Calculated properties

AgBeSb (space group P6_3mc, no. 186) was studied in PET-MAD-S 1.6 (machine-learned potential) (remark: without LO-TO splitting), where its highest phonon wavenumber at q = 0 (without LO–TO splitting) equals 432 cm⁻¹.